DFT results

Q: What does r2SCAN meta-GGA give for interstitial N at the Σ11 (113)[1-10] symmetric tilt grain boundary in L12 Al3Sc (number of solute atoms per unit GB area = 0.9 nm⁻²) (remark: not checked against measurements)?
A: The minimum E_seg with respect to an equivalent bulk Al3Sc site (negative if bound) is -0.69 eV.